First-principles data

1. H/Ge(110) at a coverage of one H on every top-layer Ge atom, etch step (*Ge)(*GeH)2GeI + HI(g) → (*GeH)2GeI2 + *GeH (HI breaking the Ge-Ge back bond), 1.36 nm² cell: r2SCAN+rVV10 (remark: other bonds change too) change in the cell's outward dipole (with the products adsorbed, from the surface before the step) -0.17 e Å
2. two-atom system of uncharged P and Cd in free space, lowest electronic state found, head-on collision, by centre-of-mass energy: scalar-relativistic CCSD(T) (remark: not checked against measurements) distance of closest approach (at 1 eV) 2.087 Å, distance of closest approach (at 10 eV) 1.578 Å, distance of closest approach (at 30 eV) 1.305 Å, distance of closest approach (at 100 eV) 1.021 Å, distance of closest approach (at 300 eV) 0.794 Å, distance of closest approach (at 3000 eV) 0.3749 Å
3. a-In-Zn-O (cation ratio In:Zn = 5:1), O atom (bonded to 3 In at 2.06 to 2.17 Å), defect-free, quenched sample 5: r²SCAN (remark: such values missed their lab check; a learned potential made the glass) quadrupole coupling C_Q of ¹⁷O 5.30 MHz, field-gradient asymmetry η 0.58
4. bare monoclinic ZrO2(-111), ligand transfer O* + BF3 → O-BF2* + F*, which hands F to a top Zr atom (originally bonded to 6 O), 1.33 nm² cell: RPBE//r2SCAN+rVV10 (remark: not checked against measurements) adsorption energy before reaction (negative if bound) -1.18 eV
5. amorphous InGaZnO4, In atom (bonded to 5 O; 3.46 Å from the defect) at an O vacancy with one H 2.2 Å away (charge -1; as H on metal; the missing O was bonded to 1 In, 1 Ga and 1 Zn; the metals nearest to the vacant site are In at 1.6 Å, Ga at 1.7 Å, Zn at 2.5 Å, Zn at 2.7 Å and Ga at 3.7 Å): HSE06 on r2SCAN geometries (remark: such values missed their lab check, which had only other elements; a learned potential made the glass; metals trap two of the electrons, and in HSE06 such forms are almost never as stable as charge +1) quadrupole coupling C_Q of ¹¹⁵In 203 MHz
6. gaseous NbCl4(C2H4), name: tetrachloro(ethylene)niobium: ωB97M-V//ωB97X-D3(BJ) (remark: not checked against measurements) adiabatic ionization energy 7.79 eV
7. Si–Si bond scission by aqueous HF2⁻ in Si(OH)3-Si(GeH3)3 (SiGe cluster model), 3 further explicit waters, etchant at 1 mol/L, associative path: ωB97M-V/SMD//B3LYP-D4 (remark: this method missed its lab check; the vibrations don't confirm a saddle) electronic energy of the second transition state relative to the separated reactants (Si-Si breaks) -34.9 kJ/mol
8. Si_2Ge≡Ge• dangling bond with added F, near the SiO2/relaxed Si0.75Ge0.25(001) interface, 0.9 Å into the Si0.75Ge0.25 from interface 1: r²SCAN (remark: one site in one model; shallow levels aren't counted; a lower structure may be missing) stable charge across the gap of Si0.75Ge0.25 0.00 e
9. NbC (space group Fm-3m), Si migration by the vacancy mechanism, on C's site, paired with a vacancy of C: PBEsol on r2SCAN geometries (remark: not checked against measurements; the ideal crystal is unstable in this method) solute-vacancy binding energy (positive if they attract) -0.03 eV
10. hafnon (HfSiO4), substitutional manganese impurity at the silicon site (Mn_Si): DD-RSH-CAM (remark: the carriers may be the host's own; a charge may not be stable; this method missed its lab check) highest stable charge 3 e
11. wurtzite ZnO, sulfur–copper defect pair (S_O–Cu_Zn), charge +1, spin 1, about Cs symmetry, nucleus: Cu with 3 O at 1.88 to 1.90 Å and 1 S at 2.24 Å, part of the defect and with the most spin: r2SCAN on HSE06 geometries (remark: not checked against measurements; another electronic state than HSE06's) quadrupole coupling eQVzz/h of ⁶³Cu -41.3 MHz
12. BN (space group P6_3mc), wurtzite structure, in tension along [10-10], other stresses relaxed: r²SCAN distance between the B-N neighbours that the load stretches most (at 10% tensile strain) 1.738 Å, distance between the B-N neighbours that the load stretches most (at 11.2% tensile strain) 1.785 Å, distance between the B-N neighbours that the load stretches most (at 11.9% tensile strain) 1.807 Å, distance between the B-N neighbours that the load stretches most (at 12.5% tensile strain) 1.846 Å
13. atomic H adsorbed on Co/Si-terminated CoSi(100) precovered with 3.4 CO per nm², 1.17 nm² cell: r2SCAN+rVV10//rev-vdW-DF2 (remark: the same calculation in rev-vdW-DF2 missed its lab check on clean surfaces; the slab's lower magnetic state isn't used) formation energy (against H2(g)) -0.27 eV, change in adsorption energy from the clean surface (positive if weaker) 0.02 eV
14. amorphous In-Ga-Zn oxide (In:Ga:Zn = 2:3:1), Zn atom (bonded to 5 O; 3.92 Å from the defect) at an O vacancy (charge +2; the missing O was bonded to 2 In and 2 Zn; nearest metals In at 1.8 Å, Zn at 2.0 Å, Zn at 2.3 Å, In at 3.0 Å and Ga at 3.3 Å): LAK on r2SCAN geometries (remark: such values missed their lab check; a learned potential made the glass) quadrupole coupling C_Q of ⁶⁷Zn 20.9 MHz
15. adsorbate-free Ir(111) surface, ordered monolayer of the thiol C6HF5S (R-SH → RS* + ½ H2, R = pentafluorophenyl): rev-vdW-DF2 (remark: not checked against measurements; a thicker slab probably binds a little more strongly; a small difference, which magnifies errors; at one density or more, a ring has leant over, and binds through its carbons) reaction energy per added molecule (on going from 2.62 to 3.14 per nm², negative if favourable) -0.9 eV, reaction energy per added molecule (on going from 3.14 to 3.93 per nm², negative if favourable) -0.7 eV
16. Al(N(CH3)2)2(EtCp)_ads → Al(N(CH3)2)(EtCp)_ads + N(CH3)2_ads on the Al-terminated NiAl (100) surface: optB88-vdW//rev-vdW-DF2 (remark: the same calculation in rev-vdW-DF2 missed its lab check; an adsorbate's ring lies on the surface, and has nearly left its metal) activation barrier from the adsorbed reactant 0.87 eV